1. V2MoO8 (space group C2/m), at 8 GPa: r²SCAN largest Mo–ligand distance in the first coordination shell 1.893 Å, volume strain ε<sub>V</sub> -4.179 %
2. La4SeS4 (space group C2/m): PET-MAD-S 1.6 (machine-learned potential) K<sub>0</sub> 55 GPa